Formula & Symmetry & System & Theory & Remark & Minimum stable charge state [e] \\
\hline
2H-MoS₂ & - & lithium-for-molybdenum substitution & r²SCAN+rVV10 with HSE06 band edges & a charge may not be stable; a lower state may be missing; a further charge may be stable & -3 \\
4H-SiC & P63mc & K on C's site, on the 2b site with 4 Si neighbours at a mean 1.88 Å & DD-RSH-CAM & - & -2 \\
tetragonal BaTiO3 & P4mm & Si on Ti's site & DD-RSH-CAM & the perfect host is probably unstable at 0 K & 0.00 \\
α-GeTe & R3m & interstitial Ti & r²SCAN+rVV10 with HSE06 band edges & a lower state may be missing; a further charge may be stable; this method missed its lab check & 0.00 \\
h-BN & - & tantalum interstitial defect & DD-RSH-CAM & a lower state may be missing; this method missed its lab check & -1 \\
Al₇BN₈ & Cm & molybdenum-for-aluminum substitution, atomically ordered alloy, substitution at the 4b Wyckoff site, 4 neighbouring N atoms, average site–N distance 1.90 Å & HSE06 & a charge may not be stable; a further charge may be stable; the carriers may be the host's own & -3 \\
α-GeSe & - & nitrogen-for-selenium substitution & HSE06 & not checked against measurements & -1 \\
C-type Y₂O₃ & - & silver-for-yttrium substitution, at the 8a Wyckoff position with 6 O nearest neighbours, average distance 2.28 Å & DD-RSH-CAM & a charge may not be stable; the carriers may be the host's own & -4 \\
zircon-type ZrSiO₄ & - & gadolinium-for-zirconium substitution & DD-RSH-CAM & a lower state may be missing; a further charge may be stable; this method missed its lab check & -1 \\
ordered InAs₀.₂₅P₀.₇₅ & P4̄3m & tungsten interstitial defect, atomically ordered alloy & DD-RSH-CAM & a lower state may be missing; a further charge may be stable; this method missed its lab check & 0.00 \\
tetragonal ZrO₂ & - & cobalt interstitial defect & r²SCAN with HSE06 band edges & a lower state may be missing; a further charge may be stable & -1 \\
c-BP & - & yttrium-for-boron substitution & HSE06 & - & 0.00 \\
wurtzite CdS & P6₃mc & phosphorus-for-sulfur substitution & DD-RSH-CAM & this method missed its lab check & -1 \\
hexagonal La2O3 & P-3m1 & Nb on La's site & HSE06 & a charge may not be stable; a further charge may be stable & -2 \\
alpha-Si3N4 & P31c & Au on Si's site, on the 6c site with 4 N neighbours at a mean 1.74 Å & DD-RSH-CAM & a further charge may be stable & -3 \\
ZnInGaO4 & R3m & Au on Zn's site & DD-RSH-CAM & a further charge may be stable; this method missed its lab check & -1 \\
zinc-blende Ge₀.₅Si₀.₅ & - & magnesium-for-silicon substitution & DD-RSH-CAM & a charge may not be stable & -2 \\
corundum-type Ga₂O₃ & - & iron-for-gallium substitution & DD-RSH-CAM & a further charge may be stable; this method missed its lab check & -1 \\
GaP & - & arsenic interstitial defect & DD-RSH-CAM & a lower state may be missing; a further charge may be stable; this method missed its lab check & -1 \\
ferroelectric LiNbO₃ & R3c & indium-for-niobium substitution & HSE06 & a further charge may be stable & -2 \\
InN & - & tantalum interstitial defect & HSE06 & a lower state may be missing; a further charge may be stable; this method missed its lab check & 0.00 \\
ordered Hf₀.₅Zr₀.₅O₂ & Cmmm & gadolinium-for-hafnium substitution & DD-RSH-CAM & a lower state may be missing; a further charge may be stable; this method missed its lab check & -1 \\
AlN & - & iron interstitial defect & HSE06 & a lower state may be missing; this method missed its lab check & 0.00 \\
B-Ta₂O₅ & - & tungsten-for-tantalum substitution & r²SCAN with HSE06 band edges & a charge may not be stable & -3 \\